PBEsol predicts that ordered InSbP0.5As1.5 (Pmm2, #25) ([010], [001] shear strain component = +2.25%) has an average nearest-neighbor distance of 2.706 Å, a shortest bond length from Sb to its first coordination sphere of 2.677 Å and a distance from Sb to its farthest first-shell neighbor of 3.149 Å.
PBE gives ScSn2BiO6 (Imm2, #44) ((001) in-plane biaxial strain of -4.5%, no out-of-plane cell relaxation) an average nearest-neighbor distance of 2.050 Å, a shortest bond length from O to its first coordination sphere of 1.962 Å and a distance from O to its farthest first-shell neighbor of 2.210 Å.
PBEsol gives ordered In0.6Ga0.4As0.4Sb0.6 (Cm, #8) (+1.5% uniaxial deformation along [100], cell otherwise fixed) an average nearest-neighbor distance of 2.607 Å, a shortest bond length from As to its first coordination sphere of 2.487 Å and a distance from As to its farthest first-shell neighbor of 2.671 Å.
PBE+D3(BJ) predicts that ordered Hf0.5Ti0.5S2 (P-3m1, #164) ((0001) in-plane biaxial strain of +2%, no out-of-plane cell relaxation) has an average nearest-neighbor distance of 2.497 Å, a shortest bond length from S to its first coordination sphere of 2.460 Å and a distance from S to its farthest first-shell neighbor of 2.535 Å.
PBEsol gives Co3Cu3Sb2 (P4mm) (on the lattice of Co3Au3Sb2) an average nearest-neighbor distance of 2.641 Å and an average distance from the Cu site to its 12 nearest neighbors of 2.884 Å.
rev-vdW-DF2 predicts that Ge2As2STe4 (R3m, #160) ((0001) in-plane biaxial strain of +2%, no out-of-plane cell relaxation) has an average nearest-neighbor distance of 2.808 Å, a shortest bond length from As to its first coordination sphere of 2.850 Å and a distance from As to its farthest first-shell neighbor of 3.054 Å.
LDA predicts that ordered In0.75Al0.25As (Cm, #8) ([001], [010] shear strain component = +0.75%) has an average nearest-neighbor distance of 2.517 Å, a shortest bond length from As to its first coordination sphere of 2.437 Å and a distance from As to its farthest first-shell neighbor of 2.628 Å.
PBEsol gives DyAlO3 (R-3c, #167) (fixed PrAlO3 cell) an average nearest-neighbor distance of 1.981 Å and an average distance from the Dy site to its 12 nearest neighbors of 2.659 Å.
r2SCAN gives BaHgGeSe4 (Ama2, #40) ([001], [010] shear strain component = +3.6%) an average nearest-neighbor distance of 2.530 Å, a shortest bond length from Se to its first coordination sphere of 2.323 Å and a distance from Se to its farthest first-shell neighbor of 2.578 Å.
PBEsol gives a two-dimensional (2D) nanosheet of WSSe (fixed TiSSe cell) an average nearest-neighbor distance of 2.477 Å, a thickness between the outermost atoms of 3.135 Å and an average distance from the W site to its 6 nearest neighbors of 2.495 Å.
PBEsol gives InBr (Cmcm) (on the lattice of InI) an average nearest-neighbor distance of 2.967 Å and an average distance from the Br site to its 5 nearest neighbors of 3.283 Å.
PBEsol gives a sheet of Sn4Se4TeS3 (on the lattice of Zr4Se4TeS3) an average nearest-neighbor distance of 2.640 Å, a thickness between the outermost atoms of 3.508 Å and an average distance from the Sn site to its 6 nearest neighbors of 2.671 Å.